Computed values

- Nb2WCrN4 [Amm2]: PBEsol theoretical density 10.00 g/cm^3, mean NN distance 2.144 Å